crystal  space group  functional  computed bandgap energy [eV]
LaRh5Si2  Immm  GGA-PBEsol  0.00